Simulation summary

Within r2SCAN, W4SiC3 (Fmm2) is found to have a volume of 11.7 Å³/atom.
Within r2SCAN, orthorhombic SiSn (No. 24) is found to have a volume of 26.8 Å³/atom.
monoclinic Sc4Se3Te3 (No. 8) was studied in rVV10, where its volume equals 27.3 Å³/atom.
hexagonal Xe (No. 194) (at p = 1.5 GPa) was studied in SevenNet-l3i5+D3(BJ) (machine-learned potential), where its volume equals 52.1 Å³/atom.